Simulation summary

Q: What does r2SCAN+rVV10 on rev-vdW-DF2 geometries give for an ordered monolayer of the thiol C8H18S (R-SH → RS* + ½ H2, R = octyl) on unmodified nickel (111) (molecules packed at 4.81 per nm², 1 to a cell) (remark: this kind of calculation missed its lab check; such changes were mostly too negative)?
A: The work function change upon coating is -1.89 eV.

Q: What does r²SCAN give for interstitial Cl near the interface of amorphous Al2O3 on amorphous InGaZnO4 (0.9 Å into the amorphous InGaZnO4 from interface 1, bonded to 1 Ga + 1 Zn at charge +1, bonded to 1 Ga + 1 Zn at charge -1) (remark: one site in one model; the glass itself may hold the carrier; includes a wider rearrangement of the stack; involves a charge at which the stack's own anions bond to each other; the defect moves or rebonds away from this site; not converged with the cell's size; the same calculation in HSE06 missed its lab check)?
A: The +1/-1 CTL referenced to the VBM of amorphous InGaZnO4 is 0.17 eV.

Task: estimate the r2SCAN molecular dynamics result for the recoil ejection of AlF(OH) from the surface of non-crystalline Al2O3 with OH, rearranged, then with added HF at an areal density of 0.9 nm⁻² (1.11 nm² cell, 0 K, one simulation of a 16.22 eV kick along the outward normal to the whole AlF(OH) unit, which is anchored by 2 Al-O bonds and whose Al sits 2.05 Å below the top atom) (remark: a learned potential made the glass).
Answer: E_kin,⊥(AlF(OH)) at t = 7.7 fs 14.83 eV, E_kin,⊥(AlF(OH)) at t = 15.67 fs 12.51 eV, E_kin,⊥(AlF(OH)) at t = 24.06 fs 10.33 eV, E_kin,⊥(AlF(OH)) at t = 32.89 fs 8.49 eV, E_kin,⊥(AlF(OH)) at t = 43.39 fs 6.71 eV and E_kin,⊥(AlF(OH)) at t = 55.39 fs 5.03 eV

Q: What does HISS give for F_i in α-quartz silica [#154] (total magnetic moment 0 μB for q = +1 and 1 μB for q = 0, metastable configuration at q = 0) (remark: the same atoms are lower as another defect; this method missed its lab check)?
A: The (+1/0) CTL above the VBM is 1.75 eV and the (+1/0) CTL below the CBM is 7.23 eV.

Q: What does r2SCAN+rVV10 give for a C atom (in C12H29N3Ta; bonded to 2 H, N and C; one of 4 alike) of reacted Ta(NtBu)(NEt2)3 (split into C12H29N3Ta (on Si) and C4H10N (on Si)) on unpassivated silicon (100) in the p(2×2) tilted-dimer structure (surface concentration Γ = 0.42 nm⁻²) (remark: other products may be lower)?
A: The carbon–hydrogen bond length is 1.09 Å, the carbon–nitrogen bond length is 1.46 Å, the C–C bond length is 1.52 Å and the height relative to the topmost heavy atom of the surface before adsorption is 4.4 Å.

Q: What does HSE06 give for the B_Al-C_N associate in 2H-aluminum nitride (charge 0, spin 1/2, about C1 symmetry, nucleus: N with 1 B at 1.66 Å and 3 Al at 1.91 to 1.92 Å, 2.66 Å from the atom with the most spin)?
A: The ¹⁴N isotropic hyperfine coupling constant is 7.78 MHz, the ¹⁴N dipolar HFCC A_dip (A∥ = A_iso + 2A_dip) is 2.09 MHz, the ¹⁴N nuclear quadrupole coupling constant is 1.51 MHz, the η is 0.08, the Voronoi atomic spin population ρ is 0.037 electrons and the s contribution to the site's PAW-sphere spin magnetisation is 0.003 electrons.

Q: What does HSE06 give for the Li_Zn-N_O associate in B4 zinc oxide (minimum-energy configuration at every charge state) (remark: not checked against measurements)?
A: The formation energy relative to the unstrained crystal at -1.5% hydrostatic volume strain, charge -1, Fermi energy at the valence band edge is -13 meV, the formation energy relative to the unstrained crystal at +1.5% hydrostatic volume strain, charge -1, Fermi energy at the valence band edge is 3 meV, the E_form(ε_biax = -2%) − E_form(ε_biax = 0), (001) plane, q = -1, EF = EV is 12 meV, the E_form(ε_biax = +2%) − E_form(ε_biax = 0), (001) plane, q = -1, EF = EV is -20 meV, the ΔEf (q = -1, EF = E_VBM) at -1% strain under uniaxial stress along [100] is -15 meV and the ΔEf (q = -1, EF = E_VBM) at +1% strain under uniaxial stress along [100] is -19 meV.

Task: estimate the CCSD(T)//ωB97X-D3(BJ) result for the gas-phase dissociative electron attachment e⁻ + CuCl(NMe3) → Cu(NMe3)⁻ (as loosely held pieces) + Cl (remark: not checked against measurements).
Answer: thermochemical onset at 0 K 4.51 eV

Q: What does HISS give for Au_Ga in cubic gallium arsenide (spin state with total moment 1 μB for defect charge -1 and 0 μB for defect charge -2) (remark: such barriers missed their lab check, and real ones can be far lower)?
A: The Eb,n (classical, CC diagram, q = -1 before capture) is 1.19 eV, the Marcus barrier for conduction-band electron capture by the -1 charge state is 0.99 eV and the ΔEb for h⁺ capture (Marcus), initial charge state -2 is 0.95 eV.

Task: estimate the ωB97X-D3(BJ) result for the TS for gas-phase protolytic ligand exchange between ScCl3 and CH3C(O)OH forming Sc(CH3C(O)O)Cl2 with release of HCl (singlet pathway).
Answer: r(Sc–Cl) for the bond being broken 2.56 Å, MBO of the breaking Sc–Cl bond 0.49, r(H–O) for the bond being broken 1.46 Å, MBO of the breaking H–O bond 0.16, Sc-O distance (forming bond) 2.07 Å and MBO(Sc···O) for the bond being formed 0.84

Task: estimate the binary-encounter-Bethe (BEB) theory on G0W0 levels//ωB97X-D3(BJ) result for gaseous InHBr2 (name: dibromohydridoindium) (remark: not checked against measurements).
Answer: electron-impact ionization rate constant (Maxwellian EEDF, Te = 2 eV) 4.2e-16 m³/s, electron-impact ionization rate constant (Maxwellian EEDF, Te = 3 eV) 3.5e-15 m³/s, electron-impact ionization rate constant (Maxwellian EEDF, Te = 5 eV) 2.2e-14 m³/s and electron-impact ionization rate constant (Maxwellian EEDF, Te = 10 eV) 1e-13 m³/s

Q: What does BEEF-vdW on rev-vdW-DF2 geometries give for an ordered monolayer of the phosphonic acid C6H6F9O3P (R-PO(OH)2 → RPO3H* + ½ H2, R = 1H,1H,2H,2H-perfluorohexyl) on unmodified tantalum (110) (molecules packed at 2.61 per nm², 1 to a cell) (remark: not checked against measurements)?
A: The grafting energy per molecule from the vapour onto the ungrafted surface (favourable when negative) is -3.12 eV and the substrate workfunction (WF) before SAM deposition is 5.01 eV.

Q: What does r2SCAN-D4/SMD//B3LYP-D4 give for the reaction in water of the HF2⁻ anion with the silicon nitride model compound Si(OH)3-NH2 to break the Si–N bond (2 additional explicit H₂O, etchant at 1 mol L⁻¹, associative reaction path) (remark: this method missed its lab check)?
A: The free energy of the pre-reaction complex with respect to the isolated reactants at 25 °C is -1.8 kJ/mol, the ΔG of TS1 for Si-F bond formation at 25 °C with respect to the separate reactants is 28.7 kJ/mol, the Gibbs free energy change for forming the intermediate adduct from the separated reactants at 25 °C is -27.9 kJ/mol, the Gibbs energy at 25 °C of the second transition state, where the silicon–nitrogen bond breaks, referenced to infinitely separated reactants is -18.3 kJ/mol and the G(product complex) − G(separated reactants) at 25 °C is -49.1 kJ/mol.

Q: What does r2SCAN+rVV10 give for the added Zr atom (originally bonded to 6 F) carrying 4 CH3COO (the surface has 4 F fewer) on β-ZrF4(100) with one extra ZrF4 unit (in-plane supercell area: 1.54 nm2) (remark: a state may be metastable)?
A: The Bader atomic charge of Zr is 2.81 e, the summed ligand Bader charge is -2.56 e, the Δz(Zr), outward positive is 0.07 Å, the shortest bond length between the Zr atom and the surface is 2.02 Å and the number of surface atoms still bonded to the Zr atom is 3.

Task: estimate the r2SCAN+rVV10 result for the reaction O-H* + SnMe4 → O-SnMe3* + CH4 (first ligand exchange) on hydroxylated rutile SnO2(110) with 4.7 terminal and 4.7 bridging OH groups per nm² (1.29 nm² simulation cell) (remark: this method missed its lab check on barriers; sensitive to the slab's thickness).
Answer: Ea (relative to the adsorbed state) 1.19 eV, energy of the transition state above the separated reactants 0.71 eV, reverse barrier height with respect to the products in their adsorbed state 2.01 eV and max(Ej − Ei) over all states i and later states j of the reaction path, including the desorbed state 1.19 eV

Task: estimate the r2SCAN ΔSCF result for a Zn atom (neighbours O at 1.96, 2.03, 2.09 and 2.17 Å; nearest metal Ga at 2.93 Å) in a-InGaZnO (In:Ga:Zn = 1:2:1) (pristine, quenched model 5) (remark: not checked against measurements; a learned potential made the glass).
Answer: Zn 2p binding energy relative to the average for zinc in the defect-free film 0.62 eV